Calculations on Ni(PF3)4 adsorbed on Al-terminated Ni2Al3(10-11) with detailed balance with unit sticking on optB88-vdW//rev-vdW-DF2 (remark: the same calculation in rev-vdW-DF2 missed its lab check on binding energies) yield a log10 of the desorption rate constant in s⁻¹ (200 °C) of 10.3, a log10 of the desorption rate constant in s⁻¹ (300 °C) of 11.4 and a log10 of the desorption rate constant in s⁻¹ (400 °C) of 12.1.
With detailed balance with unit sticking on r2SCAN+rVV10//rev-vdW-DF2, we obtain for CH$_3$CHCH$_2$ adsorbed on Al/Cu-terminated θ-CuAl$_2$(101) (remark: the same calculation in rev-vdW-DF2 missed its lab check on binding energies) a log10 of the desorption rate constant in s⁻¹ (200 °C) of 12.5, a log10 of the desorption rate constant in s⁻¹ (300 °C) of 13.3 and a log10 of the desorption rate constant in s⁻¹ (400 °C) of 13.8.
With detailed balance with unit sticking on rev-vdW-DF2, we obtain for CH$_3$CCH/RuAl(110) with mixed Al/Ru termination (remark: this method missed its lab check on binding energies) a log10 of the desorption rate constant in s⁻¹ (200 °C) of -14.2, a log10 of the desorption rate constant in s⁻¹ (300 °C) of -8.7 and a log10 of the desorption rate constant in s⁻¹ (400 °C) of -4.8.
With detailed balance with unit sticking on optB88-vdW//rev-vdW-DF2, we obtain for Al(CH3CH(CH2)CH3)2(CH3O) adsorbed on Al-terminated D023-ZrAl3(110) (remark: the same calculation in rev-vdW-DF2 missed its lab check on binding energies; some starts fell apart, so it may be short-lived) a log10 of the desorption rate constant in s⁻¹ (200 °C) of -3.8, a log10 of the desorption rate constant in s⁻¹ (300 °C) of 0.2 and a log10 of the desorption rate constant in s⁻¹ (400 °C) of 3.1.